DFT results

crystal	theory	remark	activation energy E<sub>a</sub> (reference: reactants adsorbed separately) [eV]
elementary step RhCl(PF3)2* + Al* → Rh(PF3)2* + AlCl* on Rh(211)	rev-vdW-DF2	this method missed its lab check; a bond is so stretched that an adsorbate may be little more than its pieces; the barrier may be far too high, as the path may not begin at the reactant's lowest pose; the path may not begin at the reactant's pose; further bonds break past the saddle	0.75